First-principles data

| compound | case | functional | remark | reaction energy of the ligand's uptake [eV] |
|---|---|---|---|---|
| YF3(010) slab | reaction Y(NMe2)* + F* + HNMe2(g) → Y(NMe2)2* + HF(g) at a top Y atom (originally bonded to 8 F), 1.66 nm^2 surface supercell | RPBE//r²SCAN+rVV10 | not checked against measurements; a state may be metastable | 2.26 |